Calculated properties

compound & symmetry & system & theory & remark & result & expt. \\
\hline
trigonal Cu$_2$InAlO$_4$ (copper indium aluminum oxide) & P312 & - & DFT-PBE & - & atomic volume 12.2 A^3/atom & - \\
Nb9Ni4Ga & I4/mcm & - & DFT-PBE & - & lattice parameter a 13.26 Å; c-axis lattice parameter 5.054 Å & - \\
CsCl-type ZrPd & - & - & PET-OMat-S (machine-learned potential) & without LO-TO splitting & highest phonon wavenumber at q = 0 (without LO–TO splitting) 134 1/cm & - \\
Nb2O5 & Pmmn & - & SevenNet-0 (machine-learned potential) & - & formation energy per atom -2.57 eV per atom & Nb2O5 (phase not stated): formation enthalpy = -455.2 kcal/mol (298 K, combustion calorimetry) \\
tetragonal O2 Pb1 Te1 Ti1 & I4mm & - & DFT-PBEsol & - & lattice parameter a 3.641 Å; c-axis lattice parameter 13.01 Å; theoretical density 7.985 g/cc; mean nearest-neighbor separation 2.307 Å & - \\
cubic Tm-Ni-Tl compound Tm$_3$Ni$_6$Tl$_2$ & Im-3m & - & DFT-PBE & - & lattice parameter a 9.124 Å & - \\
PtSe2 & - & sheet, -1.2% uniaxial strain in its plane, at right angles to a shortest lattice vector & DFT-PBE & - & valence band maximum below the vacuum level 5.63 eV & - \\
rhombohedral Pb$_3$HgTe$_4$ (lead mercury telluride) & R-3m & - & DFT-PBE & - & formation energy per atom -0.29 eV per atom & - \\